Computed values

formula & symmetry & case & method & remark & result \\
\hline
Rh2ScSi2 & #139 & Ni(Rh), 1 in 10 & DFT-PBEsol & - & N(E) within ~0.4 eV of EF 0.464 states/eV per atom \\
CaGe2PtSi & #107 & Sc(Ca), 1 in 5 & DFT-r2SCAN & - & N(E) within ~0.4 eV of EF 0.293 states/eV per atom \\
AlGa3N3P & #156 & neutral V(Ga) (site 4 of 6), 48-atom cell & DFT (LDA) & - & N(E) within ~0.4 eV of EF 0.169 states/eV per atom \\
Pd5S2 & #2 & neutral V(S), 28-atom cell & DFT-PBEsol & - & N(E) within ~0.4 eV of EF 0.634 states/eV per atom \\
Ir2Si & #62 & Cu(Si), 1 in 8 & DFT-HSE06 & - & N(E) within ~0.4 eV of EF 0.327 states/eV per atom \\
IrNbTa2 & #131 & neutral Nb(Ir), 32-atom cell & DFT-r2SCAN & - & N(E) within ~0.4 eV of EF 0.593 states/eV per atom \\
GaPd4Y5 & #123 & neutral V(Y) (site 1 of 3), 40-atom cell & DFT-r2SCAN & - & N(E) within ~0.4 eV of EF 0.555 states/eV per atom \\
HfWZn4 & #216 & - & mTASK & doubtful: the average over energy may be far from the value at the Fermi level itself, and can even change the other way & N(E) within ~0.4 eV of EF 0.467 states/eV per atom \\
Co8Fe & #12 & - & DFT-PBEsol & - & N(E) within ~0.4 eV of EF 1.113 states/eV per atom; spin polarization near the Fermi level -53.88 %; largest local magnetic moment (spin contribution) 2.580 μ_B \\
BaRh6Ge4 & P-6m2 & neutral B interstitial, 33-atom cell & DFT-PBEsol & - & N(E) within ~0.4 eV of EF 0.384 states/eV per atom \\
InO4Os & #14 & - & SCAN+rVV10 & - & N(E) within ~0.4 eV of EF 0.322 states/eV per atom; spin polarization near the Fermi level -11.48 %; largest local magnetic moment (spin contribution) 1.474 μ_B \\
MnZnGa2 & P4/mmm & Hg substituting for Zn, 1 in 8 & DFT-r2SCAN & - & N(E) within ~0.4 eV of EF 0.248 states/eV per atom; total spin moment ms of the cell 0.000 μ_B; largest local magnetic moment (spin contribution) 3.765 μ_B \\